DFT results

With LDA, we obtain for a neutral vacant nitrogen site (Va_N) (next to 2 Hf and 4 Ti) in monoclinic Ti4HfC2N3 in C2/m (vs. pure elements, 30 atoms/cell) (remark: doubtful: it includes the strain energy of another functional's geometry) a defect formation energy of 3.47 eV.
Calculations on orthorhombic Ca2CdSbBi in Cmc2_1 with PBEsol yield an energy of formation of -0.75 eV/atom.
Calculations on a neutral vacant antimony site (Va_Sb) (4-fold site) in tetragonal RhIrLaSb2 in P4/nmm (30-atom host supercell) with SG4 yield a density of states within about 0.4 eV of the Fermi level of 0.686 states/eV per atom.
With r2SCAN, we obtain for rhombohedral Sn4Pd2Sb in R-3m a density of states within about 0.2 eV of the Fermi level of 0.485 states/eV per atom.
Calculations on rhombohedral HgNa2K2As2 in R-3m with HSE06 yield a calculated smallest direct gap of 1.280 eV.
With HSE06, we obtain for the (100) face of tetragonal LiKS in P4/nmm (4.3 Å thick film) a mean distance to the nearest neighbour of 2.557 Å, a distance between the film's outermost nuclei of 2.835 Å and a shortest distance between two atoms of 2.348 Å.
With PBEsol, we obtain for the (101) surface of MgTi2Pt2 in P4/mbm (9.6 Å film) a work function of 3.83 eV.
Calculations on a (001) film of BaRhIn2 (about 8 Å thick, with Ga for the outermost In) with LDA yield a work function of 3.78 eV.
Calculations on a (110) film of MoPtPd (about 11 Å thick (on the ordered crystal's own axes), with Au for the outermost Pd) with PBEsol yield a density of states within about 0.2 eV of the Fermi level of 0.712 states/eV per atom.
Calculations on a 2D form of monoclinic MoZrTi2Se8 in C2/m (layer count 1) with r2SCAN+rVV10 yield a density of states within about 0.2 eV of the Fermi level of 0.263 states/eV per atom, a spin polarisation near the Fermi level of 71.79 % and a largest spin moment on one atom of 1.615 μB.
With r2SCAN+SOC, we obtain for the (110) face of tetragonal Sn2InAg in P4/mmm (4.7 Å thick film) a density of states within about 0.2 eV of the Fermi level of 0.595 states/eV per atom.
With HSE06, we obtain for monoclinic InAl11Sb12 in Cm a calculated band gap of 0.00 eV.
Calculations on Mo2Sb3 in C2/m with SOGGA yield a volume of 20.3 Å³/atom.
With r2SCAN50, we obtain for neutral interstitial hydrogen (H_i) in tetragonal Zn2CdSSe2 in I-4m2 (30-atom host supercell) a calculated gap between filled and empty levels of 3.068 eV, a net spin moment of the cell of 1 μB and a largest spin moment on one atom of 0.171 μB.
Calculations on Cl substituting for S (next to 1 Nb and 2 Ta) in TaNb2WS8 in Pmm2 (1 in 16) with GFN1-xTB (tight binding) yield a density of states within about 0.4 eV of the Fermi level of 0.614 states/eV per atom.
With v2-sregTM, we obtain for the (110) surface of TaRu in Cmmm (9.0 Å film) a work function of 4.59 eV.
With r2SCAN, we obtain for the (110) surface of Cu2O3 in Fdd2 (14.9 Å film) a surface energy of 1.53 J/m2.
Calculations on a neutral vacant copper site (Va_Cu) (next to 2 Cu and 8 Zn) in triclinic Zn9Cu3Mg in P-1 (26-atom host supercell) with r2SCAN yield a density of states within about 0.4 eV of the Fermi level of 0.245 states/eV per atom.
Calculations on a film, in (100) orientation, of Al3Au3La (approximately 9 Å thick, indexed in the unit cell of the ordered structure) with r2SCAN yield a work function of 4.08 eV.
Calculations on substitutional bismuth on the silicon site (Bi_Si) in tetragonal AlMnSi in I4mm (substituted fraction x = 1/16) with AM05 (remark: doubtful: the moment doesn't fit the electron count, so bands are partly filled on this k-mesh) yield a calculated widest gap near the Fermi level of 0.254 eV and a calculated gap between filled and empty levels of 0.000 eV.
With HSE06, we obtain for the (101) face of scheelite VScO4 (4.4 Å thick film) an electron affinity of 3.46 eV.
With LDA, we obtain for tetragonal ZnHg2STe2 in I-4m2 (remark: doubtful: it includes the strain energy of another functional's geometry) an energy of formation of -0.21 eV/atom.
Calculations on a sheet of UB2O6 in C2 (1 layer) with HSE06+D3(BJ) yield an ionization energy of 9.27 eV.
Calculations on a (100) film of BaIn3Bi (about 7 Å thick, with Pb for the outermost In) with PBEsol+D3(BJ) yield a work function of 3.30 eV.
Calculations on rhombohedral ScCsS2 in R3m with HSE06 yield a lattice constant a of 3.871 Å, a lattice constant c of 23.96 Å, a density of 3.878 g/cm³, a mean distance to the nearest neighbour of 2.821 Å and a mean distance from Cs to its 13 nearest neighbours of 3.683 Å.
With HSE06, we obtain for the (110) face of tetragonal Al5Cu2Ni2Ru in P4/mmm (8.4 Å thick film) a density of states within about 0.2 eV of the Fermi level of 0.284 states/eV per atom.
Calculations on the (100) surface of AcOBr in P4/nmm (8.5 Å film) with PBEsol yield a surface energy of 0.67 J/m2.
With r2SCAN+rVV10, we obtain for Bi substituting for S (next to 3 Mo) in WMoS4 in P-6m2 (1 in 16) a net spin moment of the cell of 0.997 μB and a largest spin moment on one atom of 0.187 μB.
Calculations on a neutral vacant chromium site (Va_Cr) (site 2 of 2) in rhombohedral Cr2Ba3S6 in R-3c (vs. pure elements, 44 atoms/cell) with PBEsol (remark: not the ground state) yield a defect formation energy of 3.56 eV.
Calculations on orthorhombic Rh7PdMo in Imm2 with PBEsol yield a volume of 13.8 Å³/atom.
Calculations on substitutional zirconium on the hafnium site (Zr_Hf) (site 2 of 3) in orthorhombic TaHf3N4 in Pmm2 (substituted fraction x = 1/12) with r2SCAN yield a substitution energy of -0.13 eV.
Calculations on the (100) surface of SrNbIr in P4/nmm (6.8 Å film) with PBEsol yield a surface energy of 1.46 J/m2.